r²SCAN ΔSCF on r²SCAN+rVV10 geometries run on amorphous SiO2 with 4.1 F per nm², surface O atom (bonded to Si, and to B of the adsorbate; level with the adsorbate-free surface's top heavy atom) beside reacted BCl3 (split into BCl2 (on O) and Cl (on Si)), coverage 0.69 per nm² (remark: its lab check passed, but had no case like this; one small patch, and a learned potential made the glass; the surface is metastable, as it has a lower form; other products may be lower) finished: core-level O 1s binding energy (from the vacuum level of the adsorbate-free surface, calibrated to one measured line) = 539.28 eV, core-level O 1s binding-energy shift (relative to the substrate's own line) = 0.48 eV, initial-state part of the O 1s shift (relative to the substrate's own line) = 0.35 eV, final-state (screening) part of the O 1s shift (relative to the substrate's own line) = 0.13 eV